Calculated properties

NaLiCl$_{2}$ in Fd$\bar{3}$m / r²SCAN+rVV10 / magnetic moment 0.00 μB/atom
InGaS$_{3}$ in R3m / optB86b-vdW / magnetic moment 0.00 μB/atom